First-principles data

low-density a-InGaZnO4 model with ρ = 5.24 g·cm⁻³, H atom (neighbours Zn at 1.64 Å (which has 3 O); nearest O at 2.53 and 2.71 Å) with the most spin in its sphere at an O vacancy holding two H (charge +1; as two H on metals; the missing O was bonded to 2 Ga and 2 Zn; nearest metals Ga at 1.8 Å, Zn at 2.1 Å, Ga at 2.7 Å, Zn at 3.0 Å and Zn at 3.6 Å) by HSE06 on r²SCAN geometries (remark: a learned potential made the glass; the structure isn't a minimum in HSE06; this form is never the stable one in HSE06) => one-third of the trace of the ¹H hyperfine tensor 938 MHz, A_min(¹H) (hyperfine principal value of smallest magnitude) 936 MHz, ¹H hyperfine interaction along the principal axis of second-strongest coupling 937 MHz, principal ¹H hyperfine coupling constant of greatest magnitude 941 MHz